Relaxed structures from a DFT study of these cases:
- In on Si's site with added H near the interface of SiO2 on Si0.75Ge0.25(001) strained to Si
- In on Si's site near the interface of SiO2 on Si0.75Ge0.25(001) strained to Si

They can include metastable forms and reference structures, such as a clean host or a free molecule. Learned potentials proposed many of the starting structures, and made any amorphous part.

A periodic cell (Ge20H7InO69Si112, charge +1, net moment 1 μB), relaxed in r2SCAN:
209
Lattice="10.8886 0 0 0 10.8886 0 0.5327 0.1803 30.2467" pbc="T T T"
O 2.812 8.205 0.133
O 8.334 2.714 0.234
Si 4.396 4.127 0.624
Si 1.649 7.114 0.559
Si 3.933 9.329 0.598
Si 1.272 1.285 0.685
Si 7.251 1.576 0.737
Si 7.445 7.381 0.723
Si 9.134 9.108 0.711
Si 9.447 3.788 0.808
Si 2.806 5.43 1.829
Si 2.826 0.05 1.943
Si 8.316 5.532 1.937
Si 0.092 8.219 1.937
Si 5.58 8.211 1.914
Si 5.684 2.781 2.035
Si 8.296 10.857 2.072
Si 0.057 2.625 2.158
Si 4.204 6.787 3.228
Si 4.218 1.411 3.289
Si 1.504 4.085 3.295
Si 9.703 6.812 3.329
Si 1.472 9.564 3.308
Si 7.003 4.16 3.368
Si 6.855 9.556 3.374
Si 9.619 1.289 3.486
Si 2.873 8.184 4.633
Si 2.883 2.767 4.683
Ge 0.138 5.429 4.728
Ge 5.538 5.46 4.721
Si 8.306 8.188 4.674
Ge 5.512 0.032 4.756
Si 8.315 2.766 4.759
Ge 0.131 10.829 4.818
Ge 1.531 1.403 6.119
Ge 6.933 1.412 6.142
Si 4.198 4.083 6.122
Si 9.67 4.077 6.142
Ge 1.534 6.842 6.094
Ge 6.962 6.844 6.108
Si 4.165 9.513 6.105
Si 9.619 9.473 6.149
Si 0.14 2.748 7.521
Si 5.553 2.761 7.529
Si 8.311 5.435 7.505
Si 2.866 5.451 7.507
Si 5.564 8.205 7.488
Si 11.014 8.161 7.514
Si 2.86 10.883 7.513
Si 8.299 10.879 7.505
Si 9.65 1.374 8.837
Si 4.219 6.837 8.837
Si 4.195 1.389 8.858
Si 1.523 4.079 8.874
Si 6.955 4.083 8.873
Si 9.663 6.795 8.859
Si 1.495 9.523 8.86
Si 6.926 9.541 8.866
Si 8.311 2.708 10.238
Ge 5.55 5.443 10.245
Si 2.901 8.206 10.226
Si 8.304 8.17 10.201
Ge 11.015 10.908 10.242
Si 2.891 2.75 10.269
Ge 11.012 5.41 10.267
Ge 5.541 10.915 10.265
Si 9.651 4.013 11.642
Ge 1.577 6.806 11.612
Ge 6.944 6.832 11.632
Si 9.613 9.534 11.568
Ge 1.548 1.381 11.677
Ge 6.904 1.421 11.699
Si 4.227 4.079 11.691
Si 4.178 9.574 11.675
Si 11.081 8.271 12.845
Si 8.213 5.312 12.947
Si 5.554 8.218 12.995
Si 8.258 10.832 12.983
Si 11.053 2.725 13.06
Si 2.915 5.435 13.084
Si 5.542 2.784 13.174
Si 2.898 10.936 13.152
Si 9.625 1.294 14.265
In 9.922 6.574 14.254
Si 1.468 9.466 14.305
Si 1.61 4.017 14.443
Si 4.27 6.885 14.39
Si 6.878 9.537 14.401
Si 6.98 4.125 14.501
Si 4.226 1.425 14.576
Si 10.9 10.732 15.593
Si 8.408 2.675 15.711
Si 2.794 8.152 15.711
Ge 5.788 5.738 15.85
H 8.972 7.324 15.773
Ge 5.622 10.926 15.925
Si 3.074 2.956 15.994
Ge 0.327 5.276 15.998
Si 8.009 8.424 16.116
O 1.085 0.852 16.314
Si 10.105 3.527 17.087
Si 4.242 4.617 17.132
Si 3.933 9.651 17.074
Si 7.335 1.222 17.187
Si 1.863 6.566 17.199
Si 9.425 9.847 17.21
Si 0.848 1.925 17.507
O 2.341 2.585 17.467
O 3.13 5.672 17.729
Ge 6.763 7.174 17.659
H 3.003 10.621 17.71
O 8.475 0.186 17.761
H 9.639 3.901 18.435
O 5.046 4.03 18.412
O 6.797 2.063 18.466
O 1.12 7.236 18.483
O 10.045 9.029 18.485
Si 5.175 8.585 18.69
O 0.434 1.089 18.827
Si 6.339 3.443 19.169
O 7.57 4.509 19.211
O 9.571 6.477 19.185
Si 10.65 7.704 19.218
Si 8.008 6.067 19.447
O 5.859 9.847 19.505
O 4.505 7.62 19.827
Si 10.978 1.192 20.405
O 9.378 1.135 20.722
O 5.87 3.114 20.66
O 11.05 8.132 20.722
O 0.695 2.596 20.895
O 7.771 6.377 21.03
Si 5.634 10.409 21.017
O 4.659 0.801 21.088
O 0.75 10.761 21.089
O 3.275 2.996 21.249
Si 4.478 7.706 21.448
Si 4.724 2.363 21.513
O 7.069 10.869 21.564
O 1.586 4.974 21.655
Si 10.96 9.42 21.704
Si 1.793 3.353 21.802
Si 8.618 0.246 21.86
O 2.972 7.327 21.883
O 4.941 9.207 21.87
O 9.381 9.71 21.949
O 5.472 6.645 22.141
Si 6.973 6.135 22.431
Si 2.294 6.06 22.625
O 6.986 4.574 22.882
O 5.202 2.558 23.048
O 0.808 9.104 23.097
O 8.729 1.012 23.27
O 1.534 2.813 23.3
O 3.471 5.234 23.369
O 7.581 7.009 23.65
O 1.288 6.606 23.759
Si 6.214 3.53 23.864
H 1.998 3.21 24.044
Si 0.615 7.99 24.25
O 9.948 7.706 24.449
Si 8.088 1.225 24.728
O 7.217 2.59 24.71
O 5.364 4.407 24.929
Si 3.926 5.128 24.905
Si 8.516 7.223 24.952
O 7.182 10.813 25.126
O 2.768 4.192 25.556
O 4.02 6.593 25.569
O 1.246 8.51 25.628
O 9.318 1.427 25.759
O 8.656 5.812 25.753
O 7.948 8.384 25.937
O 5.427 8.85 25.936
H 2.733 10.541 25.963
Si 6.872 9.578 26.138
O 0.742 2.707 26.382
Si 4.533 7.689 26.647
Si 2.1 9.416 26.658
Si 2.02 3.577 26.843
Si 10.144 2.248 26.869
O 9.336 3.616 27.215
Si 8.936 5.191 27.22
O 3.248 8.436 27.293
O 3.082 2.625 27.601
O 6.914 10.218 27.634
O 5.241 4.188 27.66
O 1.615 4.813 27.794
O 5.4 6.867 27.758
O 1.115 10.004 27.805
O 10.152 6.043 27.909
O 5.36 1.483 27.963
O 10.345 1.22 28.116
O 7.581 5.352 28.082
Si 4.54 2.844 28.251
Si 5.997 5.471 28.326
Si 6.142 0.265 28.697
Si 0.562 5.56 28.755
Si 11.01 10.792 28.798
O 9.896 9.757 29.383
O 1.36 6.768 29.48
H 7.693 7.333 29.536
O 5.093 10.224 29.515
O 7.212 0.956 29.688
O 4.401 3.13 29.846
O 10.919 4.484 29.833
H 2.316 2.39 29.92
O 5.738 5.397 29.936
O 0.908 0.347 30.141

A periodic cell (Ge20H7InO69Si112, charge +2), relaxed in r2SCAN:
209
Lattice="10.8886 0 0 0 10.8886 0 0.5327 0.1803 30.2467" pbc="T T T"
O 2.81 8.205 0.135
O 8.336 2.711 0.235
Si 1.646 7.112 0.545
Si 4.395 4.126 0.607
Si 3.933 9.329 0.585
Si 1.267 1.278 0.668
Si 7.25 1.573 0.723
Si 7.441 7.374 0.709
Si 9.129 9.106 0.694
Si 9.451 3.787 0.797
Si 2.807 5.429 1.826
Si 2.824 0.049 1.937
Si 8.314 5.529 1.931
Si 0.087 8.219 1.931
Si 5.58 8.207 1.907
Si 5.681 2.779 2.028
Si 8.297 10.853 2.067
Si 0.063 2.623 2.151
Si 4.203 6.787 3.217
Si 4.217 1.408 3.278
Si 1.506 4.084 3.286
Si 9.702 6.81 3.32
Si 1.471 9.562 3.295
Si 7.001 4.156 3.356
Si 6.856 9.552 3.364
Si 9.621 1.289 3.471
Si 2.872 8.181 4.634
Si 2.883 2.763 4.683
Ge 0.139 5.427 4.725
Ge 5.538 5.46 4.717
Si 8.306 8.185 4.674
Ge 5.513 0.031 4.751
Si 8.314 2.765 4.758
Ge 0.131 10.827 4.814
Ge 1.53 1.399 6.112
Ge 6.933 1.407 6.134
Si 4.2 4.082 6.114
Si 9.672 4.075 6.135
Ge 1.534 6.836 6.09
Ge 6.962 6.84 6.103
Si 4.168 9.512 6.098
Si 9.622 9.47 6.142
Si 0.141 2.745 7.524
Si 5.556 2.759 7.53
Si 2.87 5.447 7.511
Si 8.314 5.433 7.508
Si 5.565 8.203 7.49
Si 11.018 8.158 7.517
Si 2.862 10.88 7.515
Si 8.3 10.875 7.506
Si 9.651 1.37 8.834
Si 4.222 6.835 8.836
Si 4.197 1.388 8.854
Si 1.525 4.075 8.872
Si 6.957 4.08 8.871
Si 9.665 6.793 8.858
Si 1.499 9.52 8.858
Si 6.928 9.538 8.863
Si 8.312 2.702 10.244
Si 2.904 8.202 10.234
Si 8.305 8.166 10.208
Ge 11.017 10.904 10.248
Si 2.895 2.747 10.276
Ge 5.557 5.443 10.253
Ge 11.015 5.408 10.274
Ge 5.543 10.913 10.27
Si 9.653 4.01 11.641
Ge 1.58 6.804 11.617
Ge 6.949 6.832 11.64
Si 9.614 9.531 11.572
Ge 1.551 1.375 11.677
Ge 6.905 1.419 11.701
Si 4.233 4.077 11.692
Si 4.182 9.571 11.677
Si 11.086 8.269 12.856
Si 8.22 5.306 12.959
Si 5.557 8.217 13.009
Si 8.257 10.828 12.991
Si 11.055 2.719 13.068
Si 2.922 5.433 13.092
Si 5.546 2.784 13.184
Si 2.901 10.934 13.16
Si 9.623 1.293 14.269
In 9.924 6.577 14.267
Si 1.472 9.467 14.312
Si 1.61 4.016 14.44
Si 4.273 6.882 14.401
Si 6.878 9.542 14.411
Si 6.981 4.126 14.512
Si 4.223 1.428 14.576
Si 10.902 10.734 15.602
Si 8.412 2.674 15.722
Si 2.797 8.153 15.721
H 8.954 7.311 15.771
Ge 5.794 5.744 15.864
Ge 5.619 10.932 15.938
Si 3.075 2.962 16.011
Ge 0.338 5.271 16.012
Si 8.012 8.428 16.128
O 1.082 0.874 16.301
Si 10.103 3.532 17.101
Si 4.248 4.622 17.149
Si 3.932 9.655 17.082
Si 7.337 1.224 17.2
Si 1.868 6.573 17.216
Si 9.431 9.849 17.225
Si 0.848 1.925 17.516
O 2.341 2.586 17.476
O 3.135 5.678 17.738
Ge 6.768 7.18 17.672
H 2.994 10.622 17.71
O 8.476 0.185 17.764
H 9.638 3.909 18.447
O 5.051 4.031 18.423
O 6.801 2.069 18.473
O 1.121 7.242 18.492
O 10.049 9.031 18.495
Si 5.175 8.592 18.702
O 0.426 1.072 18.819
Si 6.344 3.445 19.185
O 7.573 4.514 19.213
O 9.574 6.48 19.187
Si 10.653 7.708 19.235
Si 8.014 6.068 19.46
O 5.854 9.858 19.506
O 4.503 7.623 19.829
Si 10.983 1.19 20.405
O 9.384 1.138 20.723
O 5.879 3.112 20.672
O 11.05 8.136 20.736
O 0.709 2.599 20.866
O 7.772 6.382 21.037
Si 5.636 10.413 21.026
O 4.661 0.805 21.1
O 0.757 10.762 21.09
O 3.283 3.004 21.247
Si 4.726 2.366 21.524
Si 4.476 7.707 21.454
O 1.586 4.979 21.641
O 7.076 10.869 21.56
Si 10.966 9.427 21.717
Si 1.795 3.358 21.789
Si 8.621 0.254 21.864
O 2.969 7.332 21.882
O 4.947 9.206 21.872
O 9.389 9.721 21.962
O 5.47 6.641 22.138
Si 6.97 6.136 22.437
Si 2.29 6.062 22.619
O 6.989 4.575 22.886
O 5.201 2.564 23.059
O 0.816 9.11 23.108
O 8.721 1.031 23.268
O 1.521 2.814 23.282
O 3.467 5.235 23.363
O 7.573 7.015 23.654
O 1.282 6.604 23.753
Si 6.214 3.536 23.872
H 1.99 3.199 24.029
Si 0.614 7.988 24.251
O 9.945 7.71 24.444
Si 8.081 1.231 24.729
O 7.212 2.596 24.724
O 5.364 4.422 24.93
Si 3.921 5.132 24.899
Si 8.516 7.226 24.95
O 7.178 10.814 25.119
O 2.769 4.187 25.548
O 4.006 6.596 25.569
O 1.243 8.495 25.637
O 8.656 5.813 25.75
O 9.31 1.422 25.764
O 7.949 8.385 25.939
O 5.426 8.849 25.927
H 2.721 10.539 25.949
Si 6.87 9.577 26.128
O 0.738 2.703 26.373
Si 4.529 7.691 26.639
Si 2.098 9.414 26.652
Si 2.015 3.575 26.83
Si 10.141 2.248 26.864
O 9.339 3.618 27.219
Si 8.932 5.191 27.214
O 3.251 8.444 27.295
O 3.072 2.624 27.599
O 6.911 10.216 27.627
O 5.233 4.188 27.657
O 1.609 4.812 27.782
O 5.396 6.87 27.753
O 1.118 10.004 27.806
O 10.142 6.046 27.914
O 5.355 1.485 27.96
O 10.347 1.226 28.119
O 7.577 5.349 28.079
Si 4.532 2.844 28.241
Si 5.993 5.473 28.313
Si 6.14 0.265 28.683
Si 0.559 5.56 28.741
Si 11.006 10.792 28.788
O 9.888 9.755 29.372
O 1.36 6.767 29.472
H 7.687 7.324 29.524
O 5.092 10.227 29.511
O 7.21 0.954 29.681
O 4.392 3.128 29.841
O 10.926 4.488 29.833
H 2.311 2.375 29.897
O 5.735 5.399 29.929
O 0.893 0.336 30.148

A periodic cell (Ge20H7InO69Si112), relaxed in HSE06:
209
Lattice="10.8886 0 0 0 10.8886 0 0.5327 0.1803 30.2467" pbc="T T T"
O 2.829 8.191 0.156
O 8.335 2.711 0.256
Si 4.412 4.128 0.646
Si 1.669 7.1 0.591
Si 3.943 9.316 0.631
Si 1.287 1.273 0.709
Si 9.155 9.106 0.743
Si 7.258 1.57 0.763
Si 9.448 3.779 0.84
Si 7.466 7.379 0.762
Si 2.825 5.426 1.848
Si 5.593 8.203 1.935
Si 2.829 0.032 1.964
Si 5.691 2.772 2.046
Si 8.327 5.523 1.961
Si 0.108 8.205 1.952
Si 8.303 10.852 2.085
Si 0.062 2.611 2.17
Si 4.222 1.403 3.303
Si 1.516 4.073 3.305
Si 4.218 6.781 3.252
Si 9.714 6.806 3.347
Si 1.48 9.549 3.333
Si 7.01 4.15 3.387
Si 6.866 9.55 3.39
Si 9.627 1.278 3.506
Si 2.884 8.175 4.638
Si 2.892 2.76 4.685
Ge 0.149 5.417 4.73
Ge 5.546 5.447 4.729
Si 8.317 8.183 4.674
Si 8.325 2.758 4.76
Ge 0.138 10.82 4.825
Ge 5.519 10.914 4.76
Ge 1.54 1.398 6.125
Ge 6.941 1.407 6.148
Si 4.201 4.073 6.133
Si 9.676 4.069 6.147
Ge 1.543 6.834 6.1
Ge 6.972 6.839 6.113
Si 4.171 9.505 6.114
Si 9.623 9.463 6.158
Si 0.146 2.743 7.512
Si 5.559 2.753 7.523
Si 2.872 5.443 7.501
Si 8.319 5.427 7.496
Si 5.573 8.199 7.481
Si 11.018 8.152 7.505
Si 2.867 10.876 7.506
Si 8.305 10.871 7.498
Si 9.656 1.37 8.829
Si 4.224 6.831 8.829
Si 4.202 1.381 8.854
Si 1.528 4.071 8.869
Si 6.962 4.075 8.866
Si 9.668 6.788 8.852
Si 1.499 9.515 8.85
Si 6.933 9.535 8.861
Si 2.898 2.743 10.248
Si 8.317 2.701 10.219
Ge 5.553 5.433 10.222
Si 2.905 8.201 10.203
Si 8.311 8.162 10.18
Ge 5.547 10.907 10.249
Ge 11.021 10.903 10.219
Ge 11.015 5.403 10.25
Si 9.62 9.529 11.547
Si 9.654 4.005 11.625
Ge 1.584 6.802 11.596
Ge 6.946 6.824 11.61
Ge 1.553 1.374 11.66
Ge 6.912 1.415 11.688
Si 4.231 4.071 11.674
Si 4.178 9.569 11.658
Si 11.089 8.274 12.819
Si 8.214 5.305 12.918
Si 11.056 2.722 13.028
Si 5.552 8.21 12.96
Si 8.268 10.821 12.959
Si 5.541 2.776 13.149
Si 2.921 5.427 13.056
Si 2.904 10.928 13.128
Si 9.638 1.286 14.237
In 9.921 6.577 14.213
Si 1.476 9.463 14.286
Si 1.615 4.007 14.411
Si 4.272 6.879 14.361
Si 6.877 9.524 14.365
Si 6.981 4.116 14.47
Si 4.231 1.413 14.554
Si 10.9 10.722 15.563
Si 8.408 2.664 15.665
Si 2.8 8.14 15.685
Ge 5.787 5.729 15.817
H 8.953 7.287 15.757
Ge 0.327 5.274 15.944
Ge 5.628 10.909 15.89
Si 3.067 2.942 15.952
Si 7.998 8.4 16.074
O 1.076 0.806 16.34
Si 10.105 3.523 17.029
Si 7.341 1.211 17.143
Si 4.235 4.602 17.088
Si 3.945 9.634 17.052
Si 1.863 6.547 17.158
Si 9.412 9.827 17.154
O 2.332 2.579 17.425
Si 0.84 1.928 17.479
Ge 6.758 7.161 17.634
O 8.477 0.171 17.714
O 3.126 5.654 17.694
H 3.02 10.607 17.688
O 6.808 2.06 18.423
H 9.631 3.905 18.372
O 5.051 4.016 18.364
O 1.111 7.211 18.443
O 10.041 9.005 18.421
Si 5.18 8.575 18.677
O 0.424 1.152 18.834
Si 6.338 3.432 19.125
O 7.566 4.499 19.191
O 9.566 6.473 19.175
Si 10.648 7.696 19.169
Si 8.004 6.056 19.424
O 5.857 9.839 19.495
O 4.53 7.614 19.833
Si 10.969 1.221 20.405
O 5.857 3.103 20.614
O 9.373 1.161 20.735
O 11.056 8.151 20.663
O 0.684 2.61 20.933
O 7.768 6.354 21.012
Si 5.632 10.41 20.997
O 4.654 0.799 21.067
O 0.737 10.777 21.062
O 3.271 2.992 21.243
Si 4.499 7.712 21.449
Si 4.722 2.36 21.481
O 7.064 10.879 21.545
O 1.599 4.975 21.677
Si 10.951 9.427 21.651
Si 8.612 0.243 21.845
Si 1.801 3.356 21.819
O 2.997 7.321 21.883
O 4.942 9.219 21.863
O 9.371 9.706 21.89
O 5.504 6.679 22.167
Si 6.998 6.136 22.426
Si 2.307 6.071 22.633
O 6.977 4.578 22.882
O 5.21 2.556 23.011
O 0.79 9.111 23.045
O 8.728 0.962 23.277
O 1.564 2.814 23.317
O 3.474 5.249 23.39
O 7.654 6.989 23.635
O 1.291 6.636 23.746
Si 6.209 3.518 23.845
H 2.009 3.224 24.062
Si 0.634 8.03 24.228
O 9.978 7.752 24.497
Si 8.09 1.214 24.728
O 7.216 2.572 24.674
O 5.352 4.368 24.922
Si 3.93 5.117 24.921
Si 8.548 7.231 24.96
O 7.183 10.814 25.154
O 2.762 4.197 25.57
O 4.051 6.574 25.589
O 1.316 8.586 25.561
O 9.323 1.446 25.744
O 8.7 5.828 25.765
O 7.939 8.383 25.928
O 5.429 8.843 25.962
H 2.799 10.58 26.044
Si 6.87 9.576 26.161
O 0.756 2.695 26.398
Si 4.541 7.675 26.67
Si 2.128 9.435 26.668
Si 10.151 2.242 26.87
Si 2.027 3.571 26.862
O 9.352 3.617 27.209
Si 8.96 5.193 27.231
O 3.244 8.415 27.292
O 3.104 2.631 27.605
O 5.272 4.176 27.671
O 6.909 10.213 27.653
O 1.614 4.796 27.815
O 5.404 6.853 27.778
O 1.1 9.984 27.79
O 10.172 6.033 27.932
O 5.361 1.474 27.995
O 10.338 1.194 28.095
O 7.595 5.36 28.07
Si 4.556 2.844 28.272
Si 6.016 5.462 28.343
Si 6.147 0.258 28.731
Si 0.573 5.544 28.79
Si 11.016 10.782 28.801
O 9.916 9.753 29.41
O 1.384 6.74 29.51
O 5.106 10.216 29.548
H 7.721 7.324 29.574
O 7.22 0.954 29.706
O 4.405 3.148 29.855
O 10.917 4.474 29.857
O 5.766 5.383 29.947
H 2.367 2.386 29.972
O 0.939 0.362 30.11

A periodic cell (Ge20H7InO69Si112), relaxed in HSE06:
209
Lattice="10.8886 0 0 0 10.8886 0 0.5327 0.1803 30.2467" pbc="T T T"
O 2.827 8.195 0.16
O 8.333 2.714 0.257
Si 4.407 4.129 0.644
Si 1.667 7.103 0.594
Si 3.943 9.318 0.633
Si 1.285 1.276 0.713
Si 9.153 9.109 0.748
Si 7.256 1.571 0.762
Si 9.446 3.782 0.841
Si 7.462 7.383 0.768
Si 2.821 5.427 1.851
Si 5.588 8.207 1.942
Si 2.826 0.034 1.967
Si 5.687 2.773 2.046
Si 8.323 5.525 1.965
Si 0.105 8.205 1.956
Si 8.298 10.855 2.089
Si 0.057 2.613 2.173
Si 4.217 1.407 3.307
Si 1.508 4.077 3.309
Si 4.211 6.783 3.257
Si 1.476 9.55 3.337
Si 7.004 4.151 3.389
Si 9.707 6.809 3.353
Si 6.86 9.556 3.397
Si 9.62 1.283 3.511
Si 2.878 8.177 4.646
Si 2.884 2.764 4.689
Ge 0.141 5.42 4.739
Ge 5.539 5.448 4.733
Si 8.309 8.187 4.68
Ge 5.51 0.03 4.769
Si 8.316 2.759 4.767
Ge 0.131 10.821 4.828
Ge 1.531 1.401 6.128
Si 4.192 4.078 6.138
Ge 1.534 6.838 6.111
Ge 6.962 6.843 6.118
Si 4.162 9.509 6.124
Ge 6.931 1.412 6.159
Si 9.665 4.072 6.156
Si 9.614 9.469 6.164
Si 0.135 2.74 7.518
Si 5.545 2.759 7.531
Si 2.865 5.447 7.509
Si 8.306 5.433 7.504
Si 5.566 8.202 7.49
Si 11.006 8.158 7.514
Si 2.854 10.882 7.514
Si 8.294 10.872 7.509
Si 9.639 1.374 8.84
Si 4.212 6.842 8.841
Si 4.191 1.385 8.863
Si 1.518 4.069 8.869
Si 6.94 4.088 8.876
Si 9.653 6.795 8.861
Si 1.481 9.527 8.861
Si 6.926 9.533 8.877
Si 8.293 2.712 10.222
Ge 5.537 5.449 10.244
Ge 11.006 5.402 10.243
Si 2.89 8.216 10.21
Si 8.302 8.162 10.208
Ge 10.994 10.904 10.24
Si 2.882 2.744 10.257
Ge 5.537 10.909 10.257
Si 9.646 4.009 11.615
Ge 1.577 6.795 11.581
Si 9.617 9.514 11.586
Ge 1.539 1.372 11.67
Ge 6.907 1.412 11.694
Si 4.214 4.071 11.685
Ge 6.942 6.82 11.651
Si 4.17 9.571 11.67
Si 11.092 8.216 12.839
Si 8.236 5.28 12.946
Si 11.013 2.715 13.018
Si 5.554 8.243 12.993
Si 8.237 10.816 12.986
Si 5.526 2.77 13.148
Si 2.913 5.457 13.053
Si 2.883 10.924 13.136
Si 9.624 1.279 14.254
In 9.466 6.986 14.285
Si 1.455 9.449 14.29
Si 1.515 4.082 14.364
Si 4.272 6.89 14.375
Si 6.814 9.595 14.438
Si 6.959 4.107 14.474
Si 4.159 1.466 14.551
Si 10.891 10.708 15.576
Si 8.366 2.638 15.677
Si 2.793 8.144 15.701
Ge 5.796 5.737 15.819
Si 2.991 3.023 15.923
Si 8.102 8.335 15.914
Ge 5.533 10.975 15.92
H 10.171 6.282 15.978
Ge 0.378 5.17 16.13
O 1.104 0.767 16.344
Si 10.047 3.423 17.099
Si 4.243 4.614 17.081
Si 3.931 9.62 17.095
Si 9.379 9.782 17.113
Si 7.305 1.181 17.166
Si 1.913 6.571 17.232
O 2.288 2.621 17.402
Si 0.842 1.88 17.482
Ge 6.861 7.18 17.559
O 8.426 0.109 17.695
O 3.181 5.686 17.749
H 2.985 10.519 17.805
O 5.052 3.941 18.315
O 10.009 8.976 18.401
O 6.843 2.033 18.473
H 9.612 3.778 18.462
O 1.132 7.243 18.485
Si 5.265 8.562 18.648
O 0.464 1.115 18.85
Si 6.34 3.42 19.119
O 7.555 4.502 19.163
O 9.596 6.443 19.188
Si 10.638 7.701 19.181
Si 8.017 6.052 19.4
O 5.897 9.849 19.472
O 4.646 7.581 19.81
Si 10.981 1.219 20.413
O 5.843 3.141 20.613
O 9.382 1.16 20.727
O 11.032 8.171 20.674
O 0.683 2.619 20.924
O 4.671 0.812 21.033
O 7.764 6.345 20.989
Si 5.646 10.42 20.969
O 0.744 10.786 21.093
O 3.267 2.983 21.253
Si 4.54 7.708 21.421
Si 4.727 2.366 21.476
O 7.068 10.89 21.543
O 1.61 4.983 21.659
Si 10.947 9.438 21.672
Si 8.614 0.259 21.847
Si 1.797 3.364 21.816
O 3.028 7.309 21.821
O 4.943 9.229 21.824
O 9.37 9.722 21.919
O 5.529 6.7 22.192
Si 7.02 6.135 22.419
Si 2.333 6.079 22.603
O 6.986 4.579 22.881
O 5.223 2.551 23.005
O 0.794 9.118 23.059
O 8.725 0.994 23.27
O 1.541 2.835 23.315
O 3.49 5.256 23.373
O 7.701 6.983 23.617
O 1.329 6.653 23.722
Si 6.213 3.521 23.844
H 1.985 3.246 24.061
Si 0.66 8.028 24.235
O 10.013 7.728 24.524
Si 8.092 1.224 24.728
O 7.213 2.58 24.686
O 5.348 4.368 24.917
Si 3.931 5.125 24.909
Si 8.568 7.226 24.96
O 7.193 10.818 25.15
O 2.756 4.213 25.559
O 4.055 6.579 25.584
O 1.349 8.584 25.563
O 9.329 1.45 25.742
O 8.695 5.823 25.772
O 7.952 8.386 25.914
O 5.442 8.841 25.954
H 2.81 10.589 26.064
Si 6.881 9.577 26.154
O 0.761 2.7 26.395
Si 4.554 7.675 26.666
Si 2.144 9.436 26.679
Si 10.158 2.243 26.869
Si 2.032 3.579 26.855
O 9.359 3.616 27.216
Si 8.964 5.191 27.236
O 3.264 8.419 27.301
O 3.113 2.638 27.59
O 6.912 10.212 27.648
O 5.286 4.172 27.669
O 1.619 4.795 27.819
O 5.417 6.85 27.769
O 1.106 9.973 27.797
O 10.178 6.034 27.93
O 5.362 1.471 27.995
O 10.348 1.19 28.091
O 7.605 5.357 28.085
Si 4.562 2.845 28.268
Si 6.024 5.46 28.345
Si 6.151 0.255 28.729
Si 0.577 5.545 28.791
Si 11.02 10.779 28.803
O 9.917 9.755 29.414
O 1.386 6.742 29.512
O 5.112 10.213 29.549
H 7.714 7.33 29.581
O 7.224 0.953 29.704
O 4.402 3.151 29.849
O 10.917 4.478 29.86
O 5.761 5.386 29.947
H 2.366 2.389 29.976
O 0.942 0.363 30.112
